Computed values

Sc₂TcAg (Fm3̄m, #225) | DFT (r2SCAN) | bulk modulus B0 116 GPa
Zn₂HfZrN₄ (Pmc2₁, #26) | DFT (r2SCAN) | bulk modulus B0 150 GPa